the reaction CHCCHCCH* + O* → CHCCHCC* + OH* on Ir(100) / optB88-vdW//rev-vdW-DF2 (remark: the same calculation in rev-vdW-DF2 missed its lab check) / reaction barrier referenced to the separately adsorbed reactants: 0.92 eV
elementary step *Al(CH3)3F + *PtF5 → *Al(CH3)2F + *Pt(CH3)F5 on the Pt(111) surface / rev-vdW-DF2 (remark: this method missed its lab check; a bond is so stretched that an adsorbate may be little more than its pieces; a lower minimum lies just before the saddle; only an estimate, as no saddle converged) / reaction barrier referenced to the separately adsorbed reactants: 1.10 eV
CHCHCHCCHCH* + O* → CHCHCCHCCH* + OH* step on the (100) surface of Rh / RPBE//rev-vdW-DF2 / reaction barrier referenced to the separately adsorbed reactants: 1.65 eV
reaction MoO2(acac)2* + O* → MoO2(CH3C(O)CC(CH3)O)(acac)* + OH* on Mo(110) precovered with 9.1 O per nm², 1.75 nm² cell, acac: acetylacetonate / optB88-vdW//rev-vdW-DF2 (remark: the same calculation in rev-vdW-DF2 missed its lab check on clean surfaces' barriers) / reaction barrier referenced to the separately adsorbed reactants: 1.66 eV
NiCl2* + Si* → NiCl* + SiCl* on Si-terminated NiSi2(111) with a Si precoverage of 15.6 per nm², periodic surface cell of 1.15 square nanometres / rev-vdW-DF2 (remark: this method missed its lab check on clean surfaces' barriers; an adsorbed state may be short-lived; it may split as it lands; the surface itself rearranges; a lower path, on which other bonds change too, may exist; the path may rise further; only an estimate, as no saddle converged) / reaction barrier referenced to the separately adsorbed reactants: 0.43 eV
reaction Ti(N(CH3)2)2Cl2* + SiI3* → Ti(N(CH3)2)2Cl* + SiClI3* on Si-terminated C49-TiSi2(021) (axes a < c < b) / optB88-vdW//rev-vdW-DF2 (remark: the same calculation in rev-vdW-DF2 missed its lab check; the surface itself rearranges; an adsorbate has partly split; further bonds break past the saddle; the top lies below the separated reactants or products) / reaction barrier referenced to the separately adsorbed reactants: 0.89 eV
reaction Zr(N(CH3)2)* + H* → Zr* + HN(CH3)2* on Al-terminated D023-ZrAl3(110) / RPBE//rev-vdW-DF2 / reaction barrier referenced to the separately adsorbed reactants: 2.51 eV
the reaction AlH3* + NiCl2* → AlH3Cl* + NiCl* on Al-terminated NiAl(100) / optB88-vdW//rev-vdW-DF2 (remark: the same calculation in rev-vdW-DF2 missed its lab check) / reaction barrier referenced to the separately adsorbed reactants: 0.48 eV
the reaction AlH(CH3)2* + CuCl* → AlH(CH3)2Cl* + Cu* on Al/Cu-terminated θ-CuAl2(101) / optB88-vdW//rev-vdW-DF2 (remark: the same calculation in rev-vdW-DF2 missed its lab check; further bonds break past the saddle) / reaction barrier referenced to the separately adsorbed reactants: 0.13 eV
the reaction ScBr3* + Si* → ScBr2* + SiBr* on Sc/Si-terminated ScSi(010) (axes c < a < b) / r2SCAN+rVV10//rev-vdW-DF2 (remark: the same calculation in rev-vdW-DF2 missed its lab check) / reaction barrier referenced to the separately adsorbed reactants: 1.89 eV
HfF4* + H* -> HfF3* + HF* on Hf/N-terminated HfN (100) / optB88-vdW//rev-vdW-DF2 (remark: the same calculation in rev-vdW-DF2 missed its lab check; a lower path, on which other bonds change too, may exist; freeing the products takes more than this barrier; a lower minimum lies just before the saddle; only an estimate, as no saddle converged; a reactant or product has no intact minimum) / reaction barrier referenced to the separately adsorbed reactants: 2.84 eV
the reaction MoOCl4* + H* → MoOCl3* + HCl* on Si-terminated Mo3Si(110) precovered with 14.8 H per nm², 1.35 nm² cell / rev-vdW-DF2 (remark: this method missed its lab check on clean surfaces' barriers; the layer rearranges into a higher form than its reference, and a lower one may exist; it may split as it lands; the barrier may be too high, as the path starts above the reactants' lowest state; the barrier may be too low, as DFT didn't follow the whole path) / reaction barrier referenced to the separately adsorbed reactants: 1.95 eV
reaction of adsorbed NH3 with adsorbed fluorine to form adsorbed NH2 and adsorbed HF on Al/Cu-terminated η2-CuAl(001), with cell axes ordered b < c < a / rev-vdW-DF2 (remark: this method missed its lab check; a lower minimum lies just before the saddle) / reaction barrier referenced to the separately adsorbed reactants: 1.75 eV
the reaction WCl6* + Si* → WCl5* + SiCl* on Si-terminated tetragonal WSi2(112) precovered with 14.5 Si per nm², 1.24 nm² cell / r2SCAN+rVV10//rev-vdW-DF2 (remark: the same calculation in rev-vdW-DF2 missed its lab check on clean surfaces' barriers; the layer rearranges into a lower form than its reference; an adsorbed state may be short-lived; the surface itself rearranges; the search may have missed a lower arrangement of the layer) / reaction barrier referenced to the separately adsorbed reactants: 1.09 eV
the reaction TiCpCl3* + H* → TiCpCl2* + HCl* on N/Ti-terminated TiN(100) / r2SCAN+rVV10//rev-vdW-DF2 (remark: the same calculation in rev-vdW-DF2 missed its lab check; an adsorbed state has a lower form, perhaps behind a barrier; only an estimate, as no saddle converged; a reactant or product has no intact minimum) / reaction barrier referenced to the separately adsorbed reactants: 0.81 eV
reaction HfI4* + Si* → HfI3* + SiI* on Si-terminated HfSi(210) (axes b < c < a) / rev-vdW-DF2 (remark: this method missed its lab check) / reaction barrier referenced to the separately adsorbed reactants: 0.48 eV